Computed values

Q: What does DFT-r2SCAN give for scandium monotelluride in P6₃/mmc?
A: The ε2 at 3 eV excluding the intraband (Drude) term is 4.4 and the ε2 at 5 eV excluding the intraband (Drude) term is 8.0.